* YNi$_{3}$B$_{2}$ (P6/mmm, no. 191): DFT-r2SCAN density 7.19 g/cm³, energy above competing phases 73 meV/atom, cohesive energy 5.53 eV/atom, states at Fermi level 0.62 per eV per atom
* Co$_{3}$Al$_{4}$ (R$\bar{3}$m, no. 166): DFT-r2SCAN bulk modulus 134 GPa
* Sc$_{2}$GaAlS$_{6}$ (R3m, no. 160): HSE06+D3 volume 20 Å³ per atom
* Ca$_{5}$YGe$_{3}$ (Pnma, no. 62): DFT-r2SCAN shear modulus 24 GPa, Young's modulus 60 GPa